Calculated properties

* NH4Fe(HCO2)Cl2 (C2/c): r2SCAN+U+rVV10 shifted to the HSE06 gap long-wavelength index of refraction 1.69, ion-clamped dielectric constant 2.85, real part of the complex refractive index at 589 nm 1.71, static electronic birefringence 0.132, Δn at 589 nm 0.143, Abbe number V_d 40